Computed values

LaSbO4 (P21/c)
functional: Boltzmann equation in r²SCAN
off-diagonal share of the lattice thermal conductivity at room temperature from r2SCAN Boltzmann transport: 9.53 %
r2SCAN Boltzmann-transport lattice thermal conductivity anisotropy (highest/lowest direction) at room temperature: 1.71
lattice thermal conductivity along the least conductive direction at room temperature (BTE, r2SCAN): 3.07 W/(m·K)
average relative linewidth ⟨Γ/ω⟩ at room temperature from the r2SCAN phonon Boltzmann equation: 2.06 %
r²SCAN-calculated mean κph at room temperature: 4.38 W/(m·K)

Li2InAlTe4 (I-4)
functional: Boltzmann equation in r²SCAN
off-diagonal share of the lattice thermal conductivity at room temperature from r2SCAN Boltzmann transport: 1.06 %
r2SCAN Boltzmann-transport lattice thermal conductivity anisotropy (highest/lowest direction) at room temperature: 1.39
lattice thermal conductivity along the least conductive direction at room temperature (BTE, r2SCAN): 4.41 W/(m·K)
average relative linewidth ⟨Γ/ω⟩ at room temperature from the r2SCAN phonon Boltzmann equation: 1.20 %
r²SCAN-calculated mean κph at room temperature: 4.98 W/(m·K)

orthorhombic ScLaO3 (Pnma)
functional: Boltzmann equation in r²SCAN
off-diagonal share of the lattice thermal conductivity at room temperature from r2SCAN Boltzmann transport: 8.48 %
r2SCAN Boltzmann-transport lattice thermal conductivity anisotropy (highest/lowest direction) at room temperature: 1.18
lattice thermal conductivity along the least conductive direction at room temperature (BTE, r2SCAN): 4.69 W/(m·K)
mean fractional phonon linewidth ⟨Γ/ω⟩ at room temperature from r²SCAN: 2.6 %
lattice thermal conductivity (κxx + κyy + κzz)/3 at room temperature (r2SCAN, BTE): 5.15 W/(m·K)

cinnabar-type HgSe (P3_221)
functional: Boltzmann equation in r²SCAN+rVV10
off-diagonal share of the lattice thermal conductivity at room temperature from r2SCAN Boltzmann transport: 14.41 %
r2SCAN Boltzmann-transport lattice thermal conductivity anisotropy (highest/lowest direction) at room temperature: 1.37
lattice thermal conductivity along the least conductive direction at room temperature (BTE, r2SCAN): 0.58 W/(m·K)
average relative linewidth ⟨Γ/ω⟩ at room temperature from the r2SCAN phonon Boltzmann equation: 4.05 %
lattice thermal conductivity (κxx + κyy + κzz)/3 at room temperature (r2SCAN, BTE): 0.66 W/(m·K)
experiment: HgSe (F-43m): thermal conductivity 0.01 W/(cm K) (300 K, lattice part)

ordered GaSb0.75As0.25 (I-42m)
functional: Boltzmann equation in r²SCAN+rVV10
off-diagonal share of the lattice thermal conductivity at room temperature from r2SCAN Boltzmann transport: 1.00 %
r2SCAN Boltzmann-transport lattice thermal conductivity anisotropy (highest/lowest direction) at room temperature: 1.15
lattice thermal conductivity along the least conductive direction at room temperature (BTE, r2SCAN): 19.94 W/(m·K)
average relative linewidth ⟨Γ/ω⟩ at room temperature from the r2SCAN phonon Boltzmann equation: 0.50 %
r²SCAN+rVV10 κl,avg at room temperature: 21.9 W/(m·K)
experiment: GaSb0.75As0.25 (alloy, F-43m): thermal conductivity 0.058 W/(cm K), or 5.8 W/(m K) (ceramic, 300 K, total, hot pressed)

AgZnGaS3 (silver zinc gallium sulfide) (Cm)
functional: Boltzmann equation in r²SCAN
off-diagonal share of the lattice thermal conductivity at room temperature from r2SCAN Boltzmann transport: 3.00 %
r2SCAN Boltzmann-transport lattice thermal conductivity anisotropy (highest/lowest direction) at room temperature: 1.44
lattice thermal conductivity along the least conductive direction at room temperature (BTE, r2SCAN): 2.58 W/(m·K)
average relative linewidth ⟨Γ/ω⟩ at room temperature from the r2SCAN phonon Boltzmann equation: 2.80 %
r²SCAN-calculated mean κph at room temperature: 3.15 W/(m·K)

Zr3SnO8 (zirconium tin oxide) (P-43m)
functional: Boltzmann equation in r²SCAN
off-diagonal share of the lattice thermal conductivity at room temperature from r2SCAN Boltzmann transport: 16.00 %
r2SCAN Boltzmann-transport lattice thermal conductivity anisotropy (highest/lowest direction) at room temperature: 1.00
smallest principal value of the lattice thermal conductivity tensor at room temperature calculated with the r²SCAN functional: 4.20 W/(m·K)
average relative linewidth ⟨Γ/ω⟩ at room temperature from the r2SCAN phonon Boltzmann equation: 3.50 %
lattice thermal conductivity (κxx + κyy + κzz)/3 at room temperature (r2SCAN, BTE): 4.17 W/(m·K)

Li4TiO4 (Cmcm)
functional: Boltzmann equation in r²SCAN
off-diagonal share of the lattice thermal conductivity at room temperature from r2SCAN Boltzmann transport: 7.13 %
r2SCAN Boltzmann-transport lattice thermal conductivity anisotropy (highest/lowest direction) at room temperature: 1.46
lattice thermal conductivity along the least conductive direction at room temperature (BTE, r2SCAN): 8.31 W/(m·K)
average relative linewidth ⟨Γ/ω⟩ at room temperature from the r2SCAN phonon Boltzmann equation: 2.09 %
r²SCAN-calculated mean κph at room temperature: 10.03 W/(m·K)

SrZn2O3 (strontium zinc oxide) (Immm)
functional: Boltzmann equation in r²SCAN
off-diagonal share of the lattice thermal conductivity at room temperature from r2SCAN Boltzmann transport: 9.72 %
r2SCAN Boltzmann-transport lattice thermal conductivity anisotropy (highest/lowest direction) at room temperature: 1.21
smallest principal value of the lattice thermal conductivity tensor at room temperature calculated with the r²SCAN functional: 4.13 W/(m·K)
average relative linewidth ⟨Γ/ω⟩ at room temperature from the r2SCAN phonon Boltzmann equation: 4.98 %
lattice thermal conductivity (κxx + κyy + κzz)/3 at room temperature (r2SCAN, BTE): 4.55 W/(m·K)

Y6TeO12 (R-3)
functional: Boltzmann equation in r²SCAN
off-diagonal share of the lattice thermal conductivity at room temperature from r2SCAN Boltzmann transport: 6.61 %
ratio of the largest to the smallest principal lattice thermal conductivity at room temperature calculated with r2SCAN: 1.3
smallest principal value of the lattice thermal conductivity tensor at room temperature calculated with the r²SCAN functional: 5.83 W/(m·K)
mean fractional phonon linewidth ⟨Γ/ω⟩ at room temperature from r²SCAN: 1.7 %
lattice thermal conductivity (κxx + κyy + κzz)/3 at room temperature (r2SCAN, BTE): 6.41 W/(m·K)

Rb2Zn5As4 (rubidium zinc arsenide) (Cmcm)
functional: Boltzmann equation in r²SCAN
off-diagonal share of the lattice thermal conductivity at room temperature from r2SCAN Boltzmann transport: 18.98 %
r2SCAN Boltzmann-transport lattice thermal conductivity anisotropy (highest/lowest direction) at room temperature: 1.50
lattice thermal conductivity along the least conductive direction at room temperature (BTE, r2SCAN): 1.10 W/(m·K)
average relative linewidth ⟨Γ/ω⟩ at room temperature from the r2SCAN phonon Boltzmann equation: 4.83 %
r²SCAN-calculated mean κph at room temperature: 1.4 W/(m·K)

ZnGa4As4S (R3m)
functional: Boltzmann equation in r²SCAN+rVV10
off-diagonal share of the lattice thermal conductivity at room temperature from r2SCAN Boltzmann transport: 0.84 %
r2SCAN Boltzmann-transport lattice thermal conductivity anisotropy (highest/lowest direction) at room temperature: 1.26
lattice thermal conductivity along the least conductive direction at room temperature (BTE, r2SCAN): 19.58 W/(m·K)
average relative linewidth ⟨Γ/ω⟩ at room temperature from the r2SCAN phonon Boltzmann equation: 1.05 %
lattice thermal conductivity (κxx + κyy + κzz)/3 at room temperature (r2SCAN, BTE): 22.97 W/(m·K)
average lattice thermal conductivity at room temperature for a grain size of 20 nm (r2SCAN+rVV10): 4.22 W/(m·K)

Y4Zr3O12 (yttrium zirconium oxide) (P-1)
functional: Boltzmann equation in r²SCAN
off-diagonal share of the lattice thermal conductivity at room temperature from r2SCAN Boltzmann transport: 9.14 %
r2SCAN Boltzmann-transport lattice thermal conductivity anisotropy (highest/lowest direction) at room temperature: 1.37
smallest principal value of the lattice thermal conductivity tensor at room temperature calculated with the r²SCAN functional: 5.38 W/(m·K)
average relative linewidth ⟨Γ/ω⟩ at room temperature from the r2SCAN phonon Boltzmann equation: 2.10 %
lattice thermal conductivity (κxx + κyy + κzz)/3 at room temperature (r2SCAN, BTE): 6.37 W/(m·K)

Al4CdAs4Se (R3m)
functional: Boltzmann equation in r²SCAN
off-diagonal share of the lattice thermal conductivity at room temperature from r2SCAN Boltzmann transport: 0.64 %
r2SCAN Boltzmann-transport lattice thermal conductivity anisotropy (highest/lowest direction) at room temperature: 3.84
lattice thermal conductivity along the least conductive direction at room temperature (BTE, r2SCAN): 5.53 W/(m·K)
average relative linewidth ⟨Γ/ω⟩ at room temperature from the r2SCAN phonon Boltzmann equation: 0.62 %
r²SCAN-calculated mean κph at room temperature: 16.0 W/(m·K)

grossite (Al4CaO7)
functional: Boltzmann equation in r²SCAN
off-diagonal share of the lattice thermal conductivity at room temperature from r2SCAN Boltzmann transport: 7.00 %
ratio of the largest to the smallest principal lattice thermal conductivity at room temperature calculated with r2SCAN: 1.53
smallest principal value of the lattice thermal conductivity tensor at room temperature calculated with the r²SCAN functional: 7.98 W/(m·K)
mean fractional phonon linewidth ⟨Γ/ω⟩ at room temperature from r²SCAN: 1.2 %
lattice thermal conductivity (κxx + κyy + κzz)/3 at room temperature (r2SCAN, BTE): 9.66 W/(m·K)

Cu2AgAsTe4 (I-42m)
functional: Boltzmann equation in r²SCAN
off-diagonal share of the lattice thermal conductivity at room temperature from r2SCAN Boltzmann transport: 3.85 %
mean fractional phonon linewidth ⟨Γ/ω⟩ at room temperature from r²SCAN: 2.4 %